Compound & Symmetry & Case & Functional & Remark & Result \\
\hline
Ga₂STe₂ & Imm2, no. 44 & -1.5% (100) biaxial strain & HLE17 & - & calculated direct gap E_g,dir 1.769 eV \\
TaCrSr₂O₆ & P4/mbm, no. 127 & AFM, alternating (100) planes & WC & doubtful: the gap is so narrow that the bands may be crossed or inverted & calculated direct gap E_g,dir 0.611 eV \\
Cd₂Zn₂SSeTe₂ & Amm2, no. 38 & -1.6% (001) biaxial strain & HSE06@PBE & - & calculated direct gap E_g,dir 1.286 eV \\
Zn₂Cd₂TeS₃ & Cm, no. 8 & - & HSE06 & - & calculated direct gap E_g,dir 1.815 eV; hole effective mass m_h* harmonically averaged over directions 0.333 m₀ \\